## Ba$_{4}$PtAg$_{2}$ (C2/m, no. 12)
DFT-PBEsol results
remark: without LO-TO splitting
top optical phonon: 116 cm-1

## AuAl$_{8}$ (I4/mmm, no. 139)
SevenNet-l3i5 (machine-learned potential) results
remark: without LO-TO splitting
top optical phonon: 259 cm-1

## Y$_{5}$PtSe$_{4}$ (I4/mmm, no. 139)
DFT-PBEsol results
remark: without LO-TO splitting
top optical phonon: 211 cm-1

## Zr$_{4}$N$_{3}$ (I4/mmm, no. 139)
PET-OMat-S (machine-learned potential) results
remark: without LO-TO splitting
top optical phonon: 561 cm-1

## PtPd$_{4}$Cu$_{4}$ (I4/mmm, no. 139)
PET-OMat-S (machine-learned potential) results
remark: without LO-TO splitting
top optical phonon: 202 cm-1

## Ca$_{2}$Zn$_{3}$Al (Cm, no. 8)
DFT-PBEsol results
remark: without LO-TO splitting
top optical phonon: 275 cm-1

## SnZn2Sb2 (I4cm)
PET-MAD-S 1.6 (machine-learned potential) results
remark: without LO-TO splitting
top optical phonon: 209 cm-1

## Zr$_{2}$VMnGe$_{2}$ (P$\bar{4}$m2, no. 115)
PET-OMat-S (machine-learned potential) results
remark: without LO-TO splitting
top optical phonon: 317 cm-1

## BaCu$_{4}$P$_{2}$ (C2/m, no. 12)
DFT-PBEsol results
remark: without LO-TO splitting
top optical phonon: 344 cm-1

## SrPtAl$_{2}$ (R$\bar{3}$m, no. 166)
DFT-PBEsol results
remark: without LO-TO splitting
top optical phonon: 357 cm-1

## Sc$_{4}$CN (C2/m, no. 12)
DFT-PBEsol results
remark: without LO-TO splitting
top optical phonon: 570 cm-1

## CdAl4As4Se (R3m)
MACE-MPA-0 (machine-learned potential) results
remark: without LO-TO splitting
top optical phonon: 349 cm-1

## Zr5C4N (Immm)
PET-OMat-S (machine-learned potential) results
remark: without LO-TO splitting
top optical phonon: 595 cm-1

## CsClF6 (R-3)
DFT-PBEsol results
remark: without LO-TO splitting
top optical phonon: 589 cm-1

## Rh$_{2}$CoAl (P3m1, no. 156)
MACE-MPA-0 (machine-learned potential) results
remark: without LO-TO splitting
top optical phonon: 323 cm-1

## SrMnF$_{6}$ (R$\bar{3}$m, no. 166)
DFT-PBEsol results
remark: without LO-TO splitting
top optical phonon: 615 cm-1

## Zn2In3 (P4/mbm)
PET-OMat-S (machine-learned potential) results
remark: without LO-TO splitting
top optical phonon: 153 cm-1

## Mo$_{2}$S$_{3}$Te (P2/m, no. 10)
rVV10 results
remark: without LO-TO splitting
top optical phonon: 417 cm-1

## VIrCuGa (F$\bar{4}$3m, no. 216)
PET-OMat-S (machine-learned potential) results
remark: without LO-TO splitting
top optical phonon: 204 cm-1

## HfV$_{2}$O$_{6}$ (C2/m, no. 12)
MACE-MPA-0 (machine-learned potential) results
remark: without LO-TO splitting
top optical phonon: 919 cm-1

## ScInSe$_{2}$ (R$\bar{3}$m, no. 166)
DFT-PBEsol results
remark: without LO-TO splitting
top optical phonon: 273 cm-1

## Hf$_{2}$GaN (R$\bar{3}$m, no. 166)
PET-MAD-S 1.6 (machine-learned potential) results
remark: without LO-TO splitting
top optical phonon: 530 cm-1

## Au$_{2}$Cu$_{2}$Sn (P4/mbm, no. 127)
PET-OMat-S (machine-learned potential) results
remark: without LO-TO splitting
top optical phonon: 198 cm-1

## Zr$_{3}$Ni$_{4}$Si$_{2}$ (P$\bar{6}$2m, no. 189)
DFT-PBEsol results
remark: without LO-TO splitting
top optical phonon: 391 cm-1

## La$_{2}$NiCuGe$_{2}$ (P$\bar{6}$m2, no. 187)
DFT-PBEsol results
remark: without LO-TO splitting
top optical phonon: 235 cm-1

## Li$_{2}$RaSnSe$_{4}$ (I$\bar{4}$2m, no. 121)
PET-MAD-S 1.6 (machine-learned potential) results
remark: without LO-TO splitting
top optical phonon: 261 cm-1

## ZrAgAl (I4mm, no. 107)
DFT-PBEsol results
remark: without LO-TO splitting
top optical phonon: 280 cm-1

## In$_{4}$AlN$_{5}$ (Cm, no. 8)
PET-MAD-S 1.6 (machine-learned potential) results
remark: without LO-TO splitting
top optical phonon: 678 cm-1

## YWO$_{4}$ (Cmmm, no. 65)
DFT-PBEsol results
remark: without LO-TO splitting
top optical phonon: 795 cm-1

## Sc$_{4}$InSnC$_{2}$ (P$\bar{6}$m2, no. 187)
DFT-PBEsol results
remark: without LO-TO splitting
top optical phonon: 545 cm-1

## MoSn$_{5}$ (I4/mcm, no. 140)
PET-OMat-S (machine-learned potential) results
remark: without LO-TO splitting
top optical phonon: 221 cm-1

## Ta$_{5}$Ru$_{6}$Ni (Immm, no. 71)
DFT-PBEsol results
remark: without LO-TO splitting
top optical phonon: 229 cm-1